First-principles data

| Formula | Symmetry | Case | Theory | Remark | Result |
|---|---|---|---|---|---|
| LiInSb | P-3m1 | - | r2SCAN meta-GGA | - | ΔH<sub>f</sub> -0.44 eV/atom |
| AgZn2Ga | R3m | - | r2SCAN meta-GGA | - | cell volume per atom 15.8 Å³ per atom |
| CdI2-type silicon(IV) sulfide | - | +2.25% uniaxial strain along [11-20] | optB88-vdW | - | frequency of the lowest Γ-point optical mode (negative values denote imaginary frequencies) 228.4 cm⁻¹ |
| K<sub>3</sub>Rb<sub>3</sub>TeS<sub>2</sub>Se<sub>3</sub> | R3 | -1.5% uniaxial strain along [1-100] | r2SCAN meta-GGA | - | frequency of the lowest Γ-point optical mode (negative values denote imaginary frequencies) 43.86 cm⁻¹ |
| Ca<sub>2</sub>RbCsAsSb | P4mm | - | r2SCAN meta-GGA | - | max. Γ phonon freq. (computed cell) 237.2 cm⁻¹; mixing enthalpy with respect to P4mm Cs<sub>2</sub>Ca<sub>2</sub>AsSb and P4mm Rb<sub>2</sub>Ca<sub>2</sub>AsSb 3.181 meV per atom |
| GaZnCsF<sub>6</sub> | P312 | on the lattice of CsZnAlF6 | DFT (PBEsol) | - | theoretical electronic band gap 5.01 eV |
| Ga<sub>2</sub>Cu<sub>2</sub>ScCa | P-3m1 | - | DFT-LDA | without LO-TO splitting | ω<sub>max</sub>(Γ) 251 cm⁻¹ |
| PbLi<sub>2</sub>GeTe<sub>2</sub>SSe | Cm | - | optPBE-vdW | - | mixing enthalpy with respect to Cm Li<sub>2</sub>PbGeS<sub>3</sub>Se and Cm Li<sub>2</sub>PbGeTe<sub>3</sub>Se 12.62 meV per atom |
| Hg<sub>3</sub>BeMg<sub>2</sub>Se<sub>3</sub>Te<sub>3</sub> | Cm | - | r2SCAN meta-GGA | - | harmonic average of the effective mass of holes over crystal directions 0.178 m_e |
| Ti2W2Ru | I4/mmm | - | r2SCAN meta-GGA | without LO-TO splitting | ω<sub>max</sub>(Γ) 343 cm⁻¹ |
| W<sub>2</sub>GaCuO<sub>6</sub> | R3 | +1.6% biaxial strain in the (0001) plane, other dimensions held | r2SCAN+SOC | - | density of states within about 0.2 eV of the Fermi energy 0.531 states/eV per atom; strain-induced change in total energy 7.128 meV per atom; mean in-plane normal stress in the tension-positive convention 6.420 GPa |
| ThCs<sub>2</sub>I<sub>2</sub>Br<sub>4</sub> | C2/m | - | r2SCAN meta-GGA | - | theoretical electronic band gap 3.99 eV |
| Pb<sub>5</sub>GeTe<sub>6</sub> | C2/m | - | r2SCAN meta-GGA | - | crystal density 7.736 g cm⁻³; mean nearest-neighbour (NN) spacing 3.142 Å; a-axis lattice constant 7.904 Å; unit-cell edge length b 13.67 Å; c lattice constant 7.897 Å; interaxial angle β in the conventional cell 109.4 deg |
| Ru<sub>2</sub>MoZr<sub>3</sub> | P4/mmm | - | DFT (PBEsol) | - | density of states within about 0.2 eV of the Fermi energy 0.697 states/eV per atom |
| AgTlGeF6 | P312 | -3% biaxial strain in the (0001) plane | r2SCAN meta-GGA | without LO-TO splitting | ω<sub>max</sub>(Γ) 603 cm⁻¹ |
| MgPb<sub>2</sub>S<sub>3</sub> | P-3m1 | - | DFT (PBEsol) | - | C<sub>13</sub> 49.47 GPa; C<sub>33</sub> 104.5 GPa; C<sub>44</sub> 45.64 GPa; Voigt-Reuss-Hill Poisson ratio ν<sub>VRH</sub> 0.285; polycrystalline longitudinal sound velocity 4.100 km s⁻¹; polycrystalline transverse sound velocity 2.248 km s⁻¹ |